{"compound": "amorphous SiO2 with 4.1 OH/nm²", "system": "reaction O-[C3H9Si]* + Ru(EtCp)(NC4H4) → O-Ru(NC4H4)* + [C3H9Si]EtCp (Ru(EtCp)(NC4H4) = (ethylcyclopentadienyl)(pyrrolyl)ruthenium) at a full inhibitor layer of (dimethylamino)trimethylsilane (bound by SiMe3(NMe2) + H* → SiC3H9* + C2H7N; 2.8 per nm²), A = 1.45 nm², P = 10 Pa", "method": "transition-state theory on HSE06-D3(BJ)//r2SCAN+rVV10", "remark": "not checked against measurements; from a constrained structure, not a true saddle; one patch of a glass that a learned potential made; the slab has a lower form; with estimated vibrations", "log10 of the rate constant from the adsorbed state in s⁻¹ at 250 °C": -34.3}